* monoclinic zirconia, Zr(i), charge 0, atom: Zr with 7 O at 2.14 to 2.44 Å and 3 Zr at 2.61 to 2.86 Å, part of the defect: HSE06 ΔSCF on r2SCAN geometries (remark: such values missed their lab check, which had only other elements) binding-energy shift of the Zr 3d photoemission peak from its position in the defect-free material -4.34 eV